Computed values

When Mo on In's site next to interstitial O in bixbyite In2O3 (Ia-3) (charge +1, C1 symmetry, local vibrational mode: the highest of 6, mainly a stretch of Mo-O) is calculated with HSE06 at r²SCAN's lattice (remark: its lab check passed, but had no case like this), the harmonic wavenumber is 870 cm-1.